Computed values

1. BaAu2SiS4 (space group I222, orthorhombic), at 600 K: r²SCAN+rVV10 cubic forces at classical thermal displacements percent of harmonic 27, four phonon percent of heat carrying phonons scattering 22, tunnelling percent of conductivity 15
2. CuAuGa2O4 (space group P-6m2, hexagonal): DFT-r2SCAN rms displacement along one axis at 298 K (Cu) 0.099 Å, rms displacement along one axis at 298 K (Au) 0.073 Å, rms displacement along one axis at 298 K (Ga) 0.064 Å, rms displacement along one axis at 298 K (O) 0.069 Å
3. GaTiF6 (space group P-1, triclinic): r²SCAN+U mean phonon frequency (Ga) 258 cm-1, mean phonon frequency (Ti) 320 cm-1, mean phonon frequency (F) 304 cm-1
4. SrZnOTe (space group P63mc, hexagonal): DFT-r2SCAN mean longitudinal polar phonon 33 meV